- K2ZnSe2 (Ibam): HSE06 hybrid DFT lowest zone-centre optic mode frequency (negative when imaginary) 63.80 cm^-1
- PbCd3S4 (Cm, no. 8), +1% equibiaxial strain in (100): MACE-MPA-0 (machine-learned potential) lowest zone-centre optic mode frequency (negative when imaginary) 25.30 cm^-1
- ordered Mg2Ta0.5Nb0.5N3 (Cm, no. 8), +0.8% equibiaxial strain in (100): r2SCAN meta-GGA lowest zone-centre optic mode frequency (negative when imaginary) 153.8 cm^-1, mean high-frequency relative permittivity 5.059, orientationally averaged refractive index in the long-wavelength limit 2.249
- Pb6CdSTe6 (R3m, no. 160), +1.5% biaxial strain in (0001), no Poisson relaxation: HSE06 hybrid DFT lowest zone-centre optic mode frequency (negative when imaginary) -36.47 cm^-1
- Cu2SnS3 (Imm2, no. 44): r2SCAN meta-GGA lowest zone-centre optic mode frequency (negative when imaginary) 65.18 cm^-1
- Ga4NPSbAs (I-4, no. 82): DFT (PBEsol) lowest zone-centre optic mode frequency (negative when imaginary) 79.92 cm^-1
- Sc2N (P63mc): DFT (PBEsol) lowest zone-centre optic mode frequency (negative when imaginary) 55.11 cm^-1, basal-plane resistivity due to electron-phonon scattering at 300 K 28.95 μΩ-cm, c-axis resistivity due to electron-phonon scattering at 300 K 61.25 μΩ-cm, electron-phonon mass enhancement parameter λ 0.291, electron MFP at 300 K 4.576 nm
- AgCuSb (F-43m): DFT (PBEsol) lowest zone-centre optic mode frequency (negative when imaginary) 114.3 cm^-1, electron-phonon mass enhancement parameter λ 0.334, electron MFP at 300 K 13.11 nm
- InGa5Bi6 (P3m1, no. 156), fixed InGa5Sb6 cell: MACE-MPA-0+D3(BJ) (machine-learned potential) lowest zone-centre optic mode frequency (negative when imaginary) 11.99 cm^-1
- GeSn2S3Se3 (R3): rVV10 lowest zone-centre optic mode frequency (negative when imaginary) 58.45 cm^-1
- InGaB4N6 (Cm): r2SCAN meta-GGA lowest zone-centre optic mode frequency (negative when imaginary) 52.33 cm^-1
- Fe2P-type Pd2Ge, [0001]–[11-20] shear strain: +5.4%: r2SCAN meta-GGA lowest zone-centre optic mode frequency (negative when imaginary) 53.78 cm^-1